{"compound": "AlMe2Cl adsorbed on α-quartz SiO2(10-10) with 7.6 vicinal silanols per nm²", "system": "intact molecule, surface coverage 0.76 nm^-2", "method": "RPBE-D3//r2SCAN+rVV10", "remark": "the same calculation in r2SCAN+rVV10 missed its lab check", "adsorption energy (against half a free [AlMe2Cl]2 molecule) [eV]": -0.54}
{"compound": "AlMe2Cl adsorbed on GaN(10-10), with one NH2 on each top Ga and one H on each top N", "system": "intact molecule, surface coverage 1.01 nm^-2", "method": "rev-vdW-DF2//r2SCAN+rVV10", "remark": "not checked against measurements", "adsorption energy (against half a free [AlMe2Cl]2 molecule) [eV]": -1.09}
{"compound": "one H2 molecule on free-standing monolayer h-BN with a divacancy", "method": "r2SCAN+rVV10", "remark": "r2SCAN+rVV10 missed its lab check on the few such cases measured; the molecule can also react with the sheet", "adsorption energy (in its physisorption well, negative if bound) [eV]": -0.058}
{"compound": "AlMe3 adsorbed on β-Si3N4(0001) with 6.0 F and 6.0 NH per nm²", "system": "intact molecule, surface coverage 0.67 nm^-2", "method": "HSE06-D3//r2SCAN+rVV10", "remark": "not checked against measurements; at best metastable, as a reacted form is lower in r2SCAN+rVV10", "adsorption energy (against half a free Al2Me6 molecule) [eV]": -0.24}